Simulation summary

| formula | symmetry | system | method | remark | low-temperature effective formation energy at exact stoichiometry [eV] |
|---|---|---|---|---|---|
| NiAl3 | Pnma | added Al atom, on a Ni site, having kicked out the Ni atom | r2SCAN + dilute-defect thermodynamics | not checked against measurements | 2.10 |